Computed values

Compound	Space group	Case	Functional	Calculated min. direct gap [eV]	Strain energy [meV atom⁻¹]	Uniaxial stress (+ tensile, − compressive) [GPa]
AlAs2Ga5P4	P3m1	+2% uniaxial strain along [11-20], other dimensions held	HSE	1.504	3.784	2.755